Within PBEsol, Ba2AgP (R-3m) is found to have an electron band mass of 0.28 m_e.
Within AM05+SOC, V4In3 (P6/mmm) (on the lattice of Ti4In3) is found to have a mean density of states in a window of roughly ±0.2 eV centred on E_F of 1.175 states/eV per atom and a maximum absolute m_orb over all atomic sites of 0.036 μB.
GaGeO3 (P-31m, No. 162) (-2.4% axial strain in the [11-20] direction) was studied in r2SCAN, where its static dielectric constant ε_0 equals 9.0.
Within HSE03+SOC, LaRuGe (P63/mmc, No. 194) is found to have a theoretical E_gap of 0.00 eV.
Within evGW@r2SCAN, CaPb3Ga4O10 (P1, No. 1) is found to have a theoretical E_gap of 3.20 eV.
CaGa2As2O7 (R32) was studied in OFR2, where its hole effective mass m_h* harmonically averaged over directions equals 2.840 m_e.
B3 beryllium sulfide (-0.75% (110) biaxial strain) was studied in r2SCAN, where its atomic volume equals 14.3 Å³ per atom.
CdAl3N (Pm-3m, No. 221) was studied in PBEsol, where its formation energy equals 0.07 eV/atom.
Within r2SCAN+SOC, SrPdSb (P63/mmc, No. 194) is found to have a mean density of states in a window of roughly ±0.2 eV centred on E_F of 0.746 states/eV per atom.
Within PBEsol, TaNi2Cu (P4/mmm, No. 123) is found to have a formation energy of -0.12 eV/atom.
Au2GeO3 (Cc, No. 9) was studied in TASK, where its electron band mass equals 0.53 m_e.
Within HSE06, In3BN4 (P-43m, No. 215) is found to have a Voigt-Reuss-Hill Poisson ratio ν_VRH of 0.291, a longitudinal sound velocity v_l (polycrystalline) of 6.605 km/s, a v_t (polycrystal) of 3.587 km/s and a Θ_D (elastic) of 515.2 K.